Simulation summary

FSe [#1] | r2SCAN+rVV10 (remark: has imaginary modes) | minimum phonon frequency (negative if imaginary): -16 cm⁻¹ | highest phonon frequency ω_max: 665 cm⁻¹ | maximum ωLO(Γ): 665 cm⁻¹
NbP2S6 [P1], at 600 K | r2SCAN+rVV10 | median free path ℓ of the phonons that carry heat: 21 nm | κ-weighted median phonon speed: 2.6 km s⁻¹ | median τ of heat-carrying phonons: 7.2 ps